pristine (-111) facet of m-ZrO2, surface Zr atom (bonded to 6 O, and to O of the adsorbate; 0.8 Å below the adsorbate-free surface's top heavy atom; one of 2 alike) beside intact adsorbed HCOOH, at a coverage of 0.75/nm² / PBEsol ΔSCF on r2SCAN+rVV10 geometries (remark: its lab check passed, but had no case like this; at best metastable, as a reacted form is lower; less sure for a transition metal in a compound) / Zr 3d5/2 chemical shift referenced to the substrate's own Zr 3d5/2 line: -0.07 eV